compound  space group  theory  result
Na2MnTeO6  P21/c  PBE  total magnetic moment per atom 0.30 μ_B/atom
Sn2PS  P4/mmm  r2SCAN  mean atomic volume 22.7 Å3/atom
caesium pentazolate (CsN5)  I4cm  HSE06  total magnetic moment per atom 0.00 μ_B/atom
LaCdAlS4  I-4  HSEsol  mean atomic volume 22.5 Å3/atom